Calculated properties

[rev-vdW-DF2] reaction Ru(cymene)(chd)* → Ru(cyclo[C(CH(CH3)2)CHCHC(CH2)CHCH])(chd)* + H* on Ru(0001) precovered with 5.7 NH per nm², 1.59 nm² cell, chd: 1,3-cyclohexadiene, cymene: p-cymene (remark: this method missed its lab check on clean surfaces' barriers; it binds differently on the clean surface): ΔΔE_TS (covered − clean, each vs. gas phase) = 1.00 eV
[r²SCAN+rVV10] AlN(10-10), with one NH2 on each top Al and one H on each top N, reaction N-H* + MgCp2 → N-Mg(C5H5)* + CpH (first ligand exchange), 0.93 nm² cell (remark: not checked against measurements): pre-reaction adsorption energy, negative when bound = -1.12 eV, energy of the separated products relative to the separated reactants = 0.20 eV, reaction energy from separated reactants to separated products, best site found = -0.18 eV, reaction energy ΔE, separated reactants → adsorbed products (before desorption) = -0.25 eV, ΔE_des of the gaseous product = 0.45 eV
[DFT (r2SCAN)] S impurity at the Sigma 11 (113) symmetric tilt boundary about [1-10] in fcc Rh, 0.84 nm² per solute atom (remark: only its sign was checked against measurements): solute-induced change in the work of separation per solute atom in the Rice-Wang model, lowest-energy site on either fracture surface (negative = embrittling) = -3.08 eV, W_sep(segregated) − W_sep(clean), solute at the lowest-energy site on either fracture surface = -0.59 J/m²
[harmonic transition-state theory on r²SCAN+rVV10//rev-vdW-DF2] dissociation of adsorbed HCl into Cl* and H* on Ir(111) at a Cl precoverage of 6.8 nm⁻², supercell area of 1.03 nm² (remark: the same calculation in rev-vdW-DF2 missed its lab check on clean surfaces' barriers; any barrier to entering the layer is left out): log₁₀ of the reaction probability per gas-surface collision at 300 °C, without blocking by the layer = -0.1
[r²SCAN molecular dynamics] ordered Si0.5Ge0.5 (space group F-43m, cubic), struck Si lattice atom, 144-atom simulation box at 0 K, 4 bonded Ge neighbours, impulse along [1 1 0.17] at 28° to the direction towards one of them, Si atom 3.9 Å forward along the recoil axis and 0.5 Å off it (remark: not checked against measurements): stored defect energy after relaxation (22.6 eV PKA) = 2.96 eV, stored defect energy after relaxation (24.8 eV PKA) = 2.87 eV, stored defect energy after relaxation (35.7 eV PKA) = 2.97 eV, stored defect energy after relaxation (42.8 eV PKA) = 7.15 eV
[HISS] N on O's site in amorphous InGaZnO4 of low density (4.75 g/cm³), at an O site originally bonded to Ga at 1.80 Å, Zn at 1.91 Å, Zn at 2.10 Å (remark: a learned potential made the glass; not checked against measurements, and a related check on crystals missed; a single hole may be bound too weakly; one site in one model): (+/0) level's depth below the conduction band minimum = 1.91 eV, (0/−) level's depth below the conduction band minimum = 0.70 eV, (+/0) level relative to the valence band maximum = 1.69 eV, (0/−) level relative to the valence band maximum = 2.89 eV
[hybrid DFT (HSE06)] Si dangling-bond defect (one Ge, one O and one Si neighbor) after H addition near the boundary between HfO2/SiO2 and Si0.75Ge0.25(001) strained to the Si lattice parameter, interface 1 (upper (001) face of Si0.75Ge0.25 under SiO2), 0.6 Å into Si0.75Ge0.25 (remark: one site in one model; a lower structure may be missing; this method missed its lab check): reaction energy ΔE of passivation by atom exchange with H2 molecules, for a Fermi level in the middle of the Si0.75Ge0.25 band gap (ΔE < 0 if exothermic) = -1.24 eV
[RPBE] atom of silicon replacing aluminum at the coincidence interface joining the (111) face of Al3Sc to the (0001) face of titanium, 1 solute per 0.87 nm², 1:4 surface unit cell match, twist angle 0°, Ti strain -1.6% and -1.6% (remark: the same calculation in r2SCAN missed its lab check; an idealized interface, with no sites tried inside the Ti; a lower structure may exist; a lower, rearranged form isn't counted; the conductor would break within itself first): change in ideal work of separation per segregant atom, Rice-Wang thermodynamic model, segregant on the Al3Sc fracture surface (negative if embrittling) = -0.06 eV
[r²SCAN+rVV10] initially bare MgO(100), after adsorbing 8.5 HF per nm², 1.41 nm² cell (remark: a rebuilt layer, which a real surface needn't reach): mean q_Bader(Mg) before modification, lifted surface Mg bonded to 3 added F atoms = 1.74 e, average Bader charge after modification on lifted surface Mg bonded to 3 added F = 1.77 e, avg. Mg–O backbond length, pre-modification (only bonds left intact, raised surface Mg with 3 added F attached) = 2.098 angstrom, average length of the remaining back bonds to O on the modified surface, for lifted surface Mg binding 3 added F = 2.064 angstrom
[r²SCAN molecular dynamics] Si (space group Fd-3m, cubic), struck Si lattice atom, PKA bonded to 4 Si, 144-atom supercell, T = 0 K, recoil about 3° off [100] and 52° from the direction to a bonded neighbor, impact parameter 1.9 Å with the Si atom 1.4 Å ahead: maximum displacement of the primary knock-on atom after a recoil of 6.91 eV = 1.43 angstrom, maximum displacement of the primary knock-on atom after a recoil of 9.95 eV = 2.72 angstrom, maximum displacement of the primary knock-on atom after a recoil of 11.9 eV = 3.19 angstrom, maximum displacement of the primary knock-on atom after a recoil of 14.3 eV = 3.59 angstrom, maximum displacement of the primary knock-on atom after a recoil of 15.7 eV = 3.89 angstrom, maximum displacement of the primary knock-on atom after a recoil of 17.2 eV = 5.56 angstrom
[HSE06 + Boltzmann transport with a constant mean free path] In2Au (space group Fm-3m, cubic), at the r2SCAN equilibrium geometry (remark: not checked against measurements): transverse orbital magnetoresistance ratio averaged over three axes for field times mean free path of 100 T nm = 1.1 %, transverse orbital magnetoresistance ratio averaged over three axes for field times mean free path of 1000 T nm = 31 %, longitudinal Lorentz-force magnetoresistance Δρ/ρ0 (three-axis mean, B × mean free path = 100 T nm) = 0.71 %, longitudinal Lorentz-force magnetoresistance Δρ/ρ0 (three-axis mean, B × mean free path = 1000 T nm) = 18 %
[DFT (r2SCAN)] coincidence interface of Cu(111) with W(110), 10:8 coincidence cell, rotation angle 5.3°, W strained by -0.3% and -2.3% (remark: not checked against measurements; an idealized interface): work of cleaving inside the Cu, leaving its interfacial layer attached = 3.18 J/m²
[transition-state theory on ωB97M-V//r²SCAN+rVV10] a-Al2O3 with a surface OH coverage of 7.2 per nm², reaction [C4H7O2]* + Mo(CO)6 → [C4H7O2]Mo(CO)5* + CO at a full inhibitor layer of butanoic acid (bound by nPrCOOH + OH* → C4H7O2* + H2O; 4.5 per nm²), less one molecule per cell,, at a gas pressure of 10 Pa, in a 1.11 nm² simulation cell (remark: not checked against measurements; an unconfirmed saddle; one patch of a glass that a learned potential made; the reference layer relaxed to a lower form; the slab has a lower form; with estimated vibrations): Arrhenius activation energy at 250 °C, relative to the adsorbed state = 1.58 eV, log10 of the forward rate constant from the adsorbed state (s⁻¹) at 250 °C = -3.7, common logarithm of the rate coefficient for the reverse process (per second) at 250 °C = 8.4, log10 γ (γ = reaction probability per collision) at 250 °C = -11.9
[r²SCAN+rVV10] Sc atom adsorbed on free-standing graphene containing a divacancy with 4 O-for-C substitutions around its edge, at its adsorption site (remark: the spin state depends on the k-mesh): Hirshfeld-partitioned spin magnetization on Sc = 0.00 Bohr magnetons, net magnetic moment (spin) = 0 Bohr magnetons
[LAK ΔSCF on r²SCAN geometries] amorphous 2:1:1 indium-gallium-zinc oxide, O atom (neighbours Zn at 1.96 Å (which has 4 O), In at 2.10 Å (6 O), In at 2.12 Å (5 O), In at 2.30 Å (6 O)), no defects, quench #4 (remark: not checked against measurements; a learned potential made the glass): O 1s XPS binding energy shift vs. the mean over O atoms in the defect-free film = -0.29 eV
[r²SCAN-D4/SMD//B3LYP-D4 with 12 explicit outer waters] the aqueous equilibrium [Ag(H2O)4]⁺ + C2H3N3 ⇌ [Ag(C2H3N3)(H2O)2]⁺ + 2 H2O, ligand, in any protonation state: 1,2,4-triazole (remark: the same calculation in ωB97M-V/SMD missed its lab check; the method's mean absolute error on like measurements is 1.9 log units): log K for binding at 25 °C = 0.3